Computed values

Al₂Co₂Ti (I4/mmm, #139), biaxially strained by +1% in the (001) plane by EAM (force field) -> strain energy per atom 0.490 meV per atom, mean in-plane stress (negative in compression) 0.480 GPa
Sn₂Hf₂S₇Se (Cm, #8), biaxially strained by +2% in the (001) plane by SevenNet-0 (machine-learned potential) -> strain energy per atom 4.251 meV per atom, mean in-plane stress (negative in compression) 1.373 GPa
W6Mo (Fmmm), -2% biaxial strain in the (010) plane by PET-OMat-S (machine-learned potential) -> strain energy per atom 21.41 meV per atom, mean in-plane stress (negative in compression) -11.06 GPa
NiPtFeMn (Pmmm, #47), [100]–[010] shear strain: +2.25% by SevenNet-l3i5 (machine-learned potential) -> strain energy per atom 1.186 meV per atom, tangential stress 1.339 GPa
ordered Sc₀.₈₇₅Al₀.₁₂₅N (C2/m, #12), uniaxially strained by +1.2% along [100] by PBEsol -> strain energy per atom 1.577 meV per atom, applied uniaxial stress (σ > 0 for tension) 3.989 GPa
4H-silicon carbide, [112̄0]–[11̄00] shear strain: +3.6% by PBEsol -> strain energy per atom 8.019 meV per atom, tangential stress 6.892 GPa
ordered As₂S₁.₅Se₁.₅ (Cm, #8), -2.25% biaxial strain in (100), no Poisson relaxation by MACE-MPA-0+D3(BJ) (machine-learned potential) -> strain energy per atom 5.904 meV per atom, mean in-plane stress (negative in compression) -1.900 GPa
VScBa₂N₄ (P4mm, #99), biaxially strained by -2.4% in the (100) plane by PET-OMAD-S (machine-learned potential) -> strain energy per atom 6.083 meV per atom, mean in-plane stress (negative in compression) -2.697 GPa
Ti₂ZrBa₃O₉ (P4mm, #99), uniaxially strained by +3% along [100], zero transverse strain by rigid-ion Morse (force field) (remark: doubtful) -> strain energy per atom 9.647 meV per atom, applied uniaxial stress (σ > 0 for tension) 7.195 GPa
ordered Sn₀.₁Ge₀.₉ (Imm2, #44), biaxially strained by -1% in the (100) plane by MACE-MPA-0 (machine-learned potential) -> strain energy per atom 2.104 meV per atom, mean in-plane stress (negative in compression) -1.397 GPa
Al₃PAs₂ (I4̄m2, #119), uniaxially strained by +2.25% along [100] by PBE+D3(BJ) -> strain energy per atom 3.872 meV per atom, applied uniaxial stress (σ > 0 for tension) 2.486 GPa
InMo₃Se₃ (P6₃/m, #176), uniaxially strained by -3% along [112̄0] by LDA -> strain energy per atom 2.531 meV per atom, applied uniaxial stress (σ > 0 for tension) -1.349 GPa